DFT results

| compound | symmetry | case | method | remark | formation energy E_f [eV] |
|---|---|---|---|---|---|
| tantalum tungsten molybdenum phosphide TaWMo3P5 | P3m1 | neutral Mo vacancy (VMo) (site 1 of 3), 30-atom host supercell, chemical potentials taken from the elemental phases | DFT (PBEsol) | doubtful: it includes the strain energy of another functional's geometry | 2.4 |
| Nb3CN2 | P-6m2 | neutral Nb vacancy (next to 6 N), 24-atom cell, from the pure elements | DFT (PBEsol) | - | 4.3 |
| HfZrN2 | P-6m2 | neutral N vacancy, 36-atom cell, from the pure elements | DFT (LDA) | doubtful: it includes the strain energy of another functional's geometry | 4.6 |
| β-Sn3N4 | P63/m | neutral N interstitial, 28-atom cell, Sn-rich | PBE+D3 | - | -0.2 |
| silicon diselenide (SiSe2) | Ibam | neutral antisite Se on the Si sublattice (SeSi), 36-atom cell, Si-rich growth conditions | PBEsol+D3(BJ) | doubtful: it includes the strain energy of another functional's geometry | 3.2 |
| AlGa2As2Sb | Imm2 | neutral Al vacancy (VAl), 30-atom host supercell, chemical potentials taken from the elemental phases | DFT (r2SCAN) | - | 2.8 |
| Nb2Ta2AsP3 | Cm | neutral Ta vacancy (VTa) (next to 6 P), 24-atom host supercell, chemical potentials taken from the elemental phases | PET-OMat-S (machine-learned potential) | - | 3.4 |
| CoNi3Si4 | Pm | neutral Ni vacancy (site 1 of 3), 32-atom cell, from the pure elements | AM05 | doubtful: it includes the strain energy of another functional's geometry | 2.3 |
| cadmium mercury sulfide Cd3Hg2S5 | R3m | neutral antisite S on the Hg sublattice (SHg) (site 1 of 2), 30-atom host supercell, chemical potentials taken from the elemental phases | r²SCAN+D4 | doubtful: it includes the strain energy of another functional's geometry | 2.2 |
| BiSbSTe2 | R3m | neutral antisite Sb on the Bi sublattice (SbBi), 35-atom host supercell, chemical potentials taken from the elemental phases | PBE+D3(BJ) | - | 0.3 |
| bismuth telluride (Bi2Te3) | R-3m | neutral Li in an interstitial position (Li_i), (0001) biaxial strain ε = +1%, 35-atom cell, Bi-rich limit | DFT (PBE) | doubtful: it includes the strain energy of another functional's geometry | -0.7 |
| neodymium rhodium silicide (NdRh2Si2) | I4/mmm | neutral neodymium on the rhodium site, 25-atom cell, μi = μi(pure element) | DFT (PBEsol) | - | 3.9 |
| tungsten molybdenum sulfide WMoS4 | P-6m2 | neutral Mo vacancy (VMo), 24-atom supercell at +2% equibiaxial strain parallel to (0001), pure elements as reservoirs | SevenNet-0+D3(BJ) (machine-learned potential) | - | 5.7 |
| 2H-aluminum phosphide | - | neutral antisite Al on the P sublattice (AlP), 36-atom cell, Al-rich growth conditions | rev-vdW-DF2 | doubtful: it includes the strain energy of another functional's geometry | 2.9 |
| Si2GeSn | P-4m2 | neutral Sn vacancy, 32-atom cell, from the pure elements | MACE-MPA-0 (machine-learned potential) | - | 2.0 |
| intermetallic PtAgCu3 | R3m | neutral antisite Pt on the Ag sublattice (PtAg), 35-atom host supercell, chemical potentials taken from the elemental phases | PET-OMAD-S (machine-learned potential) | - | -0.2 |